First-principles data

DFT (r2SCAN) predicts that MnAuSn in F-43m has an elastic constant (C11) of 114 GPa, an elastic constant (C12) of 78.7 GPa and an elastic constant (C44) of 38.1 GPa.

DFT (r2SCAN) predicts that Gd5Lu3O12 in I2_12_12_1, no. 24 has an elastic constant (C44) of 70.2 GPa, an elastic constant (C55) of 70.5 GPa and an elastic constant (C66) of 71.4 GPa.

r2SCAN+rVV10 predicts that C4H8Cl3MoO2 in P-1, no. 2 has an elastic constant (C45) of -0.7 GPa, an elastic constant (C46) of 1.0 GPa and an elastic constant (C56) of 1.2 GPa.

DFT (r2SCAN) predicts that Ba5Al in C2/m has an elastic constant (C44) of 8.3 GPa, an elastic constant (C55) of 4.6 GPa, an elastic constant (C66) of 8.3 GPa, an elastic constant (C15) of 0.3 GPa, an elastic constant (C25) of -1.9 GPa and an elastic constant (C35) of 1.0 GPa.